Simulation summary

Compound & Symmetry & Method & Maximum long-time d-shell magnetic moment in the paramagnetic phase [Bohr magnetons] & Maximum short-time (τ = 0) d-shell moment [Bohr magnetons] & Quasi-particle mass in units of the bare band mass \\
\hline
Zr$_{2}$RhP & No. 38 & PBEsol+DMFT & 0.056 & 1.215 & 1.025 \\